Computed values

Al2As4Ca3 (space group C2/c), temperature: 300
functional: HSE06
largest principal value of the lattice thermal conductivity tensor at 300 K (HSE06, phonon BTE): 2.20 W/m·K
average isotopically pure lattice thermal conductivity at 300 K (BTE, HSE06): 1.96 W/m·K
four-phonon scattering rate normalized to the total rate for heat-carrying phonons at 300 K (BTE at the HSE06 level): 20.2 %
phonon mean free path at which the normalized cumulative κL reaches 0.5 (BTE with HSE06, T = 300 K): 18.2 nm
phonon thermal conductivity along a at 300 K from the BTE with HSE06 force constants: 1.93 W/m·K
phononic thermal conductivity κph parallel to the crystallographic b axis at 300 K from the BTE at the HSE06 level: 2.20 W/m·K

CuKTe2 (space group P21/c), temperature: 300
functional: HSE06
largest principal value of the lattice thermal conductivity tensor at 300 K (HSE06, phonon BTE): 0.99 W/m·K
average isotopically pure lattice thermal conductivity at 300 K (BTE, HSE06): 0.77 W/m·K
four-phonon scattering rate normalized to the total rate for heat-carrying phonons at 300 K (BTE at the HSE06 level): 11.1 %
phonon mean free path at which the normalized cumulative κL reaches 0.5 (BTE with HSE06, T = 300 K): 19.7 nm
phonon thermal conductivity along a at 300 K from the BTE with HSE06 force constants: 0.99 W/m·K
phononic thermal conductivity κph parallel to the crystallographic b axis at 300 K from the BTE at the HSE06 level: 0.96 W/m·K